{"compound": "Ba2MgAl2As4", "space_group": "C2/m", "system": "neutral O interstitial, 36-atom cell", "method": "DFT (LDA)", "computed widest gap near the Fermi level [eV]": 0.556, "computed gap between filled and empty levels [eV]": 0.556}
{"compound": "orthorhombic V4HfTiO10", "space_group": "Amm2", "system": "substitutional N impurity at the O site (next to 1 Hf and 2 V), 1 out of 30", "method": "r2SCAN+D3(BJ)-ATM", "net spin moment of the cell [μB]": 23, "largest spin moment on one atom [μB]": 1.618}